Compound & Case & Theory & Remark & Stable charge with the Fermi level at the VBM of Si [e] & Stable charge with the Fermi level at the CBM of Si [e] \\
\hline
a Si vacancy near the interface of HfSiO4 on Si(001) & 1.8 Å into the Si from interface 1, the upper (001) face of Si against HfSiO4, at a site bonded to 4 Si & HISS & one site in one model; shallow levels aren't counted; a nearby site is lower; a lower state of another sort isn't counted; the defect moves or rebonds away from this site; includes a wider rearrangement of the stack; its rebonding leaves an atom further out short of a bond & 2 & -2 \\
a Si dangling bond (backed by two Si and one O) with As in place of the Si near the interface of Al2O3 on Si(001) & 0.6 Å into the Si from interface 2, the lower (001) face of Si against Al2O3 & TASK & one site in one model; shallow levels aren't counted & -1 & -2 \\
Sb on Si's site near the interface of SiO2 on Si(001) (model 3) & 1.2 Å into the amorphous SiO2 from interface 2, at a site bonded to 4 O & DFT-r2SCAN & one site in one model; shallow levels aren't counted; includes a wider rearrangement of the stack & 1 & -1 \\